We ran HSE06 on HfCoZn (Cmcm, no. 63) (+1.5% uniaxial strain along [100]) and found that its calculated bandgap is 0.00 eV.

When Be2CdHgSe4 (I-4, no. 82) is calculated with PET-OMat-S+D3(BJ) (machine-learned potential), the K0 is 63 GPa.

We ran GGA-PBEsol on Na2AgAsTe4 (I-4) (remark: doubtful: the gap is so narrow that the bands may be inverted) and found that its direction-averaged hole mass mh (harmonic mean) is 0.566 m0.

When YSc2In3Te4S2 (C2) is calculated with r²SCAN, the volume per atom is 29.4 Å3/atom.

We ran r2SCAN+D4 on KNa2CaH5 (Immm) and found that its effective mass of electrons is 0.66 m0.

When Al5As4Sb (I-4m2, no. 119) is calculated with GFN1-xTB (tight binding), the volume per atom is 22.4 Å3/atom.

We ran r2SCAN+D3(BJ)-ATM on NaRbBi2S4 (C2, no. 5) (remark: doubtful: it includes the strain energy of another functional's geometry) and found that its E_f is -0.88 eV per atom.

We ran EV93 on NaIn2Br3 (Immm, no. 71) and found that its mean clamped-ion dielectric constant is 4.539 and its zero-frequency electronic refractive index (directional average) is 2.131.

We ran HSE06 on AgPtNiZn (I-4m2, no. 119) and found that its calculated bandgap is 0.00 eV.

When InSbV2O8 (P2, no. 3) is calculated with PET-MAD-S 1.6 (machine-learned potential), the Voigt–Reuss–Hill shear modulus is 15.77 GPa, the polycrystalline Young's modulus (Hill) is 33.25 GPa, the ν (Hill average) is 0.054, the longitudinal wave velocity of the polycrystalline aggregate is 3.136 km/s, the vt (polycrystal) is 2.153 km/s and the Debye temperature from elastic constants is 261.7 K.

We ran PET-OMat-S (machine-learned potential) on InGa3N2As2 (P3m1) and found that its volume per atom is 18.3 Å3/atom.

We ran GGA-PBEsol on LaPt2Ge2 (I4/mmm, no. 139) (on the lattice of LaNi2Ge2) and found that its out-of-plane (c-axis) ρλ product is 9.021 10⁻¹⁶ Ω m².